DFT results

An As dopant on a Te site (next to 4 Cd) in ordered Cd0.75Hg0.25Te (Amm2, No. 38) (1 out of 16) was studied in PET-OMat-S+D3(BJ) (machine-learned potential), where its ΔE_sub equals 1.13 eV.
Within PBEsol, a Ce dopant on a Ti site in C54-TiSi2 (1 out of 12) is found to have a ΔE_sub of 3.28 eV.
Within HSE06, F substituting for O (3-fold site) in SrCuO2 (Cmcm) (1 in 16) (remark: doubtful: it includes the strain energy of another functional's geometry) is found to have a ΔE_sub of -1.03 eV.
A Sc dopant on a Hf site in Ti2Hf2MoC5 (R-3m, No. 166) (1 out of 8) was studied in HSE06 (remark: doubtful: it includes the strain energy of another functional's geometry), where its ΔE_sub equals 0.46 eV.